First-principles data

At the revTPSS level, hexagonal zinc sulfide (started as wurtzite) (remark: doubtful: it includes the strain energy of another functional's geometry) shows a ΔE$_f$ of -0.73 eV per atom. Measurements on ZnS (zincblende, F-43m) find a formation enthalpy of -206 kJ/mol (298.15 K). According to DFT-r2SCAN, Ta$_6$BSi$_2$ [P$\bar{6}$2m] has a ΔE$_f$ of -0.48 eV per atom. At the DFT (LDA) level, RbTiSSe [Pmm2] (on the lattice of KTiSSe) shows a net magnetic moment μ of 0.20 Bohr magnetons per atom. According to SCAN, Ti2CdPb [I4/mmm] has a density of states N(E) averaged over approximately E$_F$ ± 0.4 eV of 0.782 states/eV per atom. At the DFT-r2SCAN level, In$_2$GaYN$_4$ [Pm] shows an electron effective mass m* of 0.14 mₑ. According to DFT (LDA), TaWS$_2$Se$_2$ [P3m1] (+1.5% biaxial strain in the (0001) plane) has a volume per atom of 19.5 Å³ per atom. According to WC, AlGa4 [P4/nbm] has a theoretical E$_g$ of 0.00 eV. According to DFT-r2SCAN, WSiC$_2$ [P3m1] has a crystal density of 8.490 g/cm3, a mean distance to the closest neighbouring atom of 1.939 Å, a lattice parameter a of 3.108 Å, a lattice constant c of 16.55 Å and an average distance from the W site to its 4 nearest neighbors of 2.040 Å. According to DFT-PBE, BiNiO3 [R3c] has a K$_0$ of 123 GPa. According to DFT-PBE, Ni$_3$InN [Pm$\bar{3}$m] has a ΔE$_f$ of -0.09 eV per atom. According to MEAM (force field), Si$_3$C$_2$ [Cm] (+1.6% uniaxial strain along [010]) (remark: doubtful: it relaxed to a cell whose proportions differ from the given one's by over 8%) has an E$_{strain}$ of 4.874 meV per atom and a uniaxial stress (tension positive) of 7.883 GPa. According to PET-OMat-S (machine-learned potential), GaBP$_2$ [P$\bar{4}$m2] has a Hill shear modulus of 75.70 GPa, an E$_{Hill}$ of 184.8 GPa, a C$_{11}$ of 214.1 GPa, a C$_{12}$ of 39.70 GPa, a C$_{13}$ of 69.39 GPa and a C$_{33}$ of 207.9 GPa.